Calculated properties

Ti2VWN2 (titanium vanadium tungsten nitride) (P4mm) by hybrid DFT (HSE06) → density of states within about 0.2 eV of the Fermi level 0.418 states/eV per atom
In7NAs6 (R3) by DFT-PBEsol → bulk modulus 62 GPa